compound; symmetry; system; functional; result
rhombohedral Cl3Cr; -; atomically thin sheet, 2-layer slab; r2SCAN+rVV10; largest single-site spin moment (m_max) 2.956 μB
Hf3Te(110) surface; I-4, tetragonal; 7.9-Å-thick slab; DFT-HSE06; calculated bandgap 0.00 eV
Rb4PtAs2; R-3m; -; DFT-PBEsol; cell volume per atom 38.8 Å³/atom
Ca2CuFeO3S; -; (100)-oriented film, approx. thickness 8 Å, Mn instead of the outermost Fe; DFT-r2SCAN; IP 3.71 eV